First-principles data

fluorite-type cobalt disilicide, at a pressure of 4 GPa / r²SCAN (remark: doubtful: it includes the strain energy of another functional's geometry) / H − H(P3̄m1) -380.9 meV/atom